First-principles data

compound  space group  functional  remark  result
Li$_{9}$Al$_{4}$  C2/m  r2SCAN  metallic, and in good metals electrons carry most of the heat  ratio of bulk to shear moduli (K/G) 1.11; longitudinal sound velocity v$_{L}$ 7.26 km s⁻¹; transverse speed of sound 4.64 km s⁻¹; average speed of sound 5.10 km s⁻¹; T$_{Debye}$ 593 K; glass limit of κ$_{lat}$ 1.4 W/m·K
Y$_{2}$Cu$_{7}$Al$_{12}$  P$\bar{3}$  r2SCAN  -  volume 16 A^3/atom